r²SCAN+rVV10 gives BaCa2MgTe4 [Cmcm] a formation energy from the elements of -1.71 eV atom⁻¹.
r2SCAN meta-GGA gives monoclinic CsNaAgH3 [P21/m] a formation energy from the elements of -0.12 eV atom⁻¹.
r2SCAN meta-GGA predicts that orthorhombic SrNi2Al3 [Cmcm] has a formation energy from the elements of -0.52 eV atom⁻¹.
r2SCAN meta-GGA predicts that rhombohedral Ca3Ni7C2 [R-3m] has a formation energy from the elements of -0.14 eV atom⁻¹.